First-principles data

1. ScInS2 (R-3m, #166), (11-20) surface, slab thickness = 7.4 Å: LAK electron affinity (EA) 3.48 eV